First-principles data

Task: estimate the r²SCAN result for Zn-Ta codoped zincblende AlN with 4.17% and 2.08% of the cations replaced, respectively (zero stress, one Al45Zn2TaN48 special quasirandom structure (SQS)) (remark: not checked against measurements).
Answer: lattice constant a 4.390 Å

Q: What does PW6B95-D3(BJ)//ωB97X-D3(BJ) give for the bimolecular abstraction CuI + CH3 → Cu + CH3I in the gas phase (remark: the same calculation in ωB97M-V missed its lab check on activation energies; the saddle lies below the separated products)?
A: The activation enthalpy at 298 K (from separated reactants, doublet path) is 7.7 kJ/mol.

Task: estimate the CCSD(T)//ωB97X-D3(BJ) result for the gas-phase dissociative electron attachment e⁻ + AlCl2(NEtMe) → AlCl(NEtMe) + Cl⁻ (remark: not checked against measurements).
Answer: thermochemical threshold energy at 0 K 1.59 eV

Task: estimate the HSE result for P on O's site in HfZrO4 (P-1) (an ordered alloy, on the 2i site with 1 Hf + 2 Zr + 1 O neighbours at a mean 2.20 Å) (remark: the host's gap may be too narrow; not checked against measurements).
Answer: transition level above valence band (+3/+1) 2.99 eV, transition level below conduction band (+3/+1) 2.45 eV, transition level above valence band (+1/-1) 3.50 eV and transition level below conduction band (+1/-1) 1.95 eV